Calculated properties

At the HISS level, a Ge dangling bond (backed by two Ge and one Si) with added SH near the interface of SiO2 on relaxed Si0.25Ge0.75(001) (at a depth of 0.5 Å in the Si₀.₂₅Ge₀.₇₅ from interface 2) (remark: one site in one model; shallow levels aren't counted; a lower structure may be missing; its depth differs with its charge) shows a charge state stable throughout the band gap of Si₀.₂₅Ge₀.₇₅ of 0.00 e.